DFT results

At the DD-PBE0 level, C7H3ClN2O2 (space group P-1) (at 4.5 GPa) shows a theoretical lowest direct bandgap of 4.455 eV. According to HSE06, Mg2Hg4SSe5 (space group P3m1) has a theoretical lowest direct bandgap of 0.451 eV. At the r2SCAN level, scandium silver sulfide (ScAgS2) (space group No. 156) shows a theoretical lowest direct bandgap of 2.292 eV. At the HSE06 level, TiSi2O6 (space group C2) (+1.2% uniaxial strain along [010]) shows a theoretical lowest direct bandgap of 6.096 eV.